DFT results

Crystal; Symmetry; Theory; Result
SrEu2SbBr3; P4/mmm; HSE06; theoretical lowest direct bandgap 1.18 eV
Ca4Al3CrSiBO14; P1; HSE06; theoretical lowest direct bandgap 3.90 eV
Eu2SiS4; P21; HSE06; theoretical lowest direct bandgap 2.09 eV
PdMn2Cl8; No. 12; HSE06; theoretical lowest direct bandgap 1.98 eV
Tutton's salt (NH4)2Mg(SO4)2·6H2O; -; HSE06; "theoretical lowest direct bandgap 7.29 eV; theoretical energy gap including spin-orbit interaction 7.28 eV"
In2ClF; No. 11; HSE06; "theoretical lowest direct bandgap 1.37 eV; theoretical energy gap including spin-orbit interaction 0.41 eV"
AgOF; P-1; HSE06; theoretical lowest direct bandgap 2.05 eV
NiNaH3; No. 221; HSE06; theoretical lowest direct bandgap 3.17 eV